| formula | system | functional | remark | Ns↑ − Ns↓ in the atom's PAW sphere [electrons] | p contribution to the atom's net spin in its projector augmented-wave (PAW) sphere [electrons] | d contribution to the atomic spin moment inside the PAW sphere [electrons] |
|---|---|---|---|---|---|---|
| a-InGaZnO4 model prepared by cooling at 3 K/ps | In atom (neighbours O at 2.10, 2.11, 2.19, 2.26, 2.32 and 2.51 Å; nearest metal Ga at 3.22 Å; 4.41 Å from the defect) at interstitial H (charge 0; as H on metal; nearest metals Zn at 1.7 Å, Zn at 1.8 Å, Ga at 2.9 Å, Zn at 3.4 Å and Zn at 3.5 Å) | LAK on r²SCAN geometries | a learned potential made the glass; this form is never the stable one in HSE06 | -0.003 | -0.002 | 0.003 |